B3LYP-D4/C-PCM predicts that TS2 (aqueous Ge–Si cleavage by OH⁻, Ge(OH)F₂-SiH₃ cluster model of SiGe) (3 further explicit waters, etchant at 1 mol/L, associative path; at this point: Ge-Si breaks and H transfer) has a Ge-Si distance (bond to the leaving group) of 3.533 Å and a magnitude of the imaginary frequency of 112 cm-1.